[r²SCAN] Ti4SnSb(001) surface (space group I4mm) (remark: on the second side of (001), next to Ti): r²SCAN co-adsorption energy of adjacent H2O fragments = -1.02 eV
[r²SCAN] HfZr2C3 (space group P-3m1), (10-12) surface (remark: on (10−12), O next to Hf, H to C): r²SCAN co-adsorption energy of adjacent H2O fragments = -1.16 eV
[r²SCAN] Hf4NiSi(211) surface (space group P4/mcc) (remark: on (211), O next to Hf, H to Hf and Ni): r²SCAN co-adsorption energy of adjacent H2O fragments = -3.39 eV
[r²SCAN] Mn2Zn5Ga(201) surface (space group Pbam) (remark: on (201), O next to Ga, Mn and Zn, H to Mn and Zn): r²SCAN co-adsorption energy of adjacent H2O fragments = -0.30 eV
[r²SCAN] ZrZn2Ga(111) surface (space group P4/mmm) (remark: on (111), next to Zn and Zr): r²SCAN co-adsorption energy of adjacent H2O fragments = -1.62 eV
[r²SCAN] PdZnIn (space group Cmcm), (130) surface (remark: on (130), O next to In and Zn, H to Pd and Zn): r²SCAN co-adsorption energy of adjacent H2O fragments = -0.25 eV
[r²SCAN] Tb3Cu2Ge4(001) surface (space group C2/m) (remark: on (001), O next to Tb, H to Ge): r²SCAN co-adsorption energy of adjacent H2O fragments = -1.59 eV
[r²SCAN] Nb2FeB2(201) surface (space group P4/mbm) (remark: on (201), O next to Fe and Nb, H to B and Nb): r²SCAN co-adsorption energy of adjacent H2O fragments = -2.35 eV
[r²SCAN] Li4Pr3Ge4 (space group Immm), (121) surface (remark: on (121), O next to Li and Pr, H to Ge and Pr): r²SCAN co-adsorption energy of adjacent H2O fragments = -2.35 eV
[r²SCAN] FeB(111) surface (space group Cmcm) (remark: on (111), next to B and Fe): r²SCAN co-adsorption energy of adjacent H2O fragments = -0.85 eV
[r²SCAN] Hf2Ni3Si (space group P63/mmc), (11-20) surface (remark: on (11−20), next to Hf and Ni): r²SCAN co-adsorption energy of adjacent H2O fragments = -2.37 eV
[r²SCAN] Hf2CN(10-14) surface (space group R-3m) (remark: on (10−14), O next to Hf, H to C): r²SCAN co-adsorption energy of adjacent H2O fragments = -1.36 eV